Simulation summary

r2SCAN+rVV10 run on amorphous SiO2 with surface densities of 2.1 OSi(CH3)3 and 2.1 OH per nm², surface Si atom (bonded to O and 2 C, and to O of the adsorbate; 1.8 Å below the adsorbate-free surface's top heavy atom) beside reacted MeCHO (turned into C3H7O (with CH3 from the slab, on Si)), surface coverage 0.69 nm⁻² (remark: one small patch, and a learned potential made the glass; the surface is metastable, as it has a lower form; other products may be lower) finished: silicon–oxygen bond length = 1.65 angstrom, minimum Si–C bond length = 1.84 angstrom, max. Si-C bond distance = 1.86 angstrom, Si–O(ads) bond length = 1.64 angstrom